Calculated properties

Compound, Case, Theory, Remark, Result
Cl substituting for one Mo atom at a depth of 2.4 Å in Si-terminated hexagonal MoSi2(10-11), Cl relaxes off the site, rev-vdW-DF2, "metastable, as a structure with a displaced host atom lies over 1 eV lower", height of the chlorine atom over the uppermost atoms of the pristine surface -2.51 Å; distance of Cl from the ideal lattice position 0.89 Å; d_min(Cl–Si) 2.21 Å; d_min(Cl–Mo) 2.43 Å; partial charge on Cl from Bader analysis -0.85 e; maximum host-atom displacement Δr_max 0.42 Å
substitutional Cl at a lattice site 2.0 Å below the ferromagnetic Ni(111) surface, -, rev-vdW-DF2, -, height of the chlorine atom over the uppermost atoms of the pristine surface -2.29 Å; distance of Cl from the ideal lattice position 0.33 Å; d_min(Cl–Ni) 2.26 Å; partial charge on Cl from Bader analysis -0.48 e; change in the slab's magnetic moment -0.9 μB; maximum host-atom displacement Δr_max 0.15 Å
Cl in place of one Ir atom in the top plane of the stepped Ir(211) surface, Cl relaxes off the site, rev-vdW-DF2, -, height of the chlorine atom over the uppermost atoms of the pristine surface 1.49 Å; distance of Cl from the ideal lattice position 2.28 Å; d_min(Cl–Ir) 2.35 Å; partial charge on Cl from Bader analysis -0.33 e; maximum host-atom displacement Δr_max 0.12 Å
Al-terminated γ-TiAl(110) surface with one topmost-layer Al atom replaced by Cl, "indices of the four-atom cell, Cl relaxes off the site", rev-vdW-DF2, -, height of the chlorine atom over the uppermost atoms of the pristine surface 0.81 Å; distance of Cl from the ideal lattice position 2.19 Å; d_min(Cl–Al) 2.37 Å; d_min(Cl–Ti) 2.52 Å; partial charge on Cl from Bader analysis -0.84 e; maximum host-atom displacement Δr_max 0.28 Å